Calculated properties

1. reaction MoBr4(g) + 2 H2O(g) → Mo(s) + O2(g) + 4 HBr(g): optB88-vdW//rev-vdW-DF2 (remark: this method missed its lab check, putting depositions too far uphill) ΔE_elec of reaction 5.94 eV, free energy of reaction, ΔG_r, at 200 °C and a partial pressure of 1 bar for each gas 4.42 eV, free energy of reaction, ΔG_r, at 300 °C and a partial pressure of 1 bar for each gas 4.18 eV, free energy of reaction, ΔG_r, at 400 °C and a partial pressure of 1 bar for each gas 3.96 eV
2. reaction Ru(PF3)5(g) + 15 chd(g) → Ru(s) + 15 C6H6(g) + 5 PH3(g) + 15 HF(g), chd: 1,3-cyclohexadiene: rev-vdW-DF2 (remark: this method missed its lab check, putting depositions too far uphill) ΔE_elec of reaction 6.47 eV, free energy of reaction, ΔG_r, at 200 °C and a partial pressure of 1 bar for each gas -8.00 eV, free energy of reaction, ΔG_r, at 300 °C and a partial pressure of 1 bar for each gas -10.60 eV, free energy of reaction, ΔG_r, at 400 °C and a partial pressure of 1 bar for each gas -13.22 eV
3. reaction Rh(C2H4)2Cp(g) + 49/2 H2O2(g) → Rh(s) + 9 CO2(g) + 31 H2O(g): r²SCAN+rVV10//rev-vdW-DF2 (remark: this method missed its lab check, putting depositions too far uphill) ΔE_elec of reaction -79.54 eV, free energy of reaction, ΔG_r, at 200 °C and a partial pressure of 1 bar for each gas -89.24 eV, free energy of reaction, ΔG_r, at 300 °C and a partial pressure of 1 bar for each gas -91.17 eV, free energy of reaction, ΔG_r, at 400 °C and a partial pressure of 1 bar for each gas -93.04 eV